When the reaction 2 NH* → NH2* + N* on Mo/N-terminated β-Mo2N(001) is calculated with rev-vdW-DF2 (remark: a much lower path may exist), the r(N···H) of the scissile bond in the transition structure is 1.05 Å, the r(N···H) of the newly forming bond in the transition structure is 1.77 Å, the magnitude of the imaginary vibrational wavenumber at the saddle point, slab kept rigid is 133 1/cm, the Bader charge on the adsorbate in the transition state (net) is -1.49 e and the ZPE difference between transition state and initial state is -0.03 eV. When the reaction NH3* + F* → NH2* + HF* on Mo(321) is calculated with rev-vdW-DF2, the r(N···H) of the scissile bond in the transition structure is 1.55 Å, the r(H···F) of the newly forming bond in the transition structure is 1.06 Å, the magnitude of the imaginary vibrational wavenumber at the saddle point, slab kept rigid is 257 1/cm, the Bader charge on the adsorbate in the transition state (net) is -0.64 e and the ZPE difference between transition state and initial state is -0.11 eV. When the reaction Ta(N(CH3)2)2(NH3)* → Ta(HN(CH3)2)(N(CH3)2)(NH2)* on N-terminated ε-TaN(10-11) is calculated with rev-vdW-DF2, the r(N···H) of the scissile bond in the transition structure is 1.32 Å, the r(N···H) of the newly forming bond in the transition structure is 1.30 Å, the magnitude of the imaginary vibrational wavenumber at the saddle point, slab kept rigid is 1266 1/cm, the Bader charge on the adsorbate in the transition state (net) is 0.66 e and the ZPE difference between transition state and initial state is -0.13 eV. When Ti(NH$_{2}$)Br$_{4}$(a) → Ti(NH)Br$_{4}$(a) + H(a) on TiN(100)-N/Ti is calculated with rev-vdW-DF2, the r(N···H) of the scissile bond in the transition structure is 1.41 Å, the magnitude of the imaginary vibrational wavenumber at the saddle point, slab kept rigid is 1380 1/cm, the Bader charge on the adsorbate in the transition state (net) is -0.98 e and the ZPE difference between transition state and initial state is -0.16 eV.